Task: estimate the r²SCAN result for HfTa3N6 (30-1) (P2_1/m).
Answer: work function φ 4.76 eV

Q: What does r²SCAN give for the (11-24) surface of MnGe (P63/mmc)?
A: The work function φ is 4.44 eV.

Q: What does r²SCAN give for NiRh3Zn4 (110) (P4/mmm) (treated as non-magnetic)?
A: The work function φ is 4.83 eV.

Task: estimate the r²SCAN result for the (101) surface of Sc2Ni2Pb (Cmmm) (no spin).
Answer: work function φ 3.81 eV